## K2TeI6 [P21/c]
r2SCAN and r2SCAN+rVV10 results
static ε_r: 8.6

## La2MnO2Se2 [Cmc21]
r²SCAN results
rms vibrational amplitude of O in the a direction at 298 K: 0.082 Å
RMS atomic displacement (O, b axis, 298 K): 0.092 Å
root mean square atomic displacement (O, ∥ c, 298 K): 0.086 Å
rms vibrational amplitude of Se in the a direction at 298 K: 0.099 Å
RMS atomic displacement (Se, b axis, 298 K): 0.096 Å
root mean square atomic displacement (Se, ∥ c, 298 K): 0.104 Å

## monoclinic KNH2 [P21/m]
r2SCAN+rVV10 results
avg. on-site spring constant k of K: 41 N/m
avg. on-site spring constant k of N: 472 N/m
avg. on-site spring constant k of H: 243 N/m

## L12 MnNi3 [Pm-3m]
r²SCAN results
frequency-pressure slope of the highest phonon mode: 3.2 cm-1/GPa
mode Grüneisen parameter of the highest-frequency phonon: 2.01
lowest Grüneisen parameter among modes from 50 cm-1 upward: 1.75
elastic bulk modulus: 189 GPa